{"formula": "tetragonal LaCu2Si2 (lanthanum copper silicide)", "sg": "I4/mmm", "xc": "PBEsol", "c-axis resistivity scaling figure of merit (ρ_0λ) [10⁻¹⁶ Ω m²]": 14.36}
{"formula": "TiSiC2", "sg": "R3m", "case": "+1.5% biaxial strain in the (0001) plane, other dimensions held", "xc": "HSEsol", "theoretical energy band gap [eV]": 2.06}
{"formula": "cubic ZrNb3C4 (zirconium niobium carbide)", "sg": "Pm-3m", "xc": "PBEsol", "remark": "doubtful", "mixing energy relative to ZrC and NbC in the Fm-3m structure [meV atom⁻¹]": -2.391}
{"formula": "tetragonal HfSiC2", "sg": "P-4m2", "xc": "LAK", "elastic modulus C33 [GPa]": 299.2, "elastic modulus C44 [GPa]": 43.96, "VRH Poisson's ratio": 0.342, "polycrystalline longitudinal elastic wave velocity v_l [km/s]": 5.919, "shear sound speed (polycrystalline) [km/s]": 2.900, "Debye temperature (elastic) [K]": 409.6}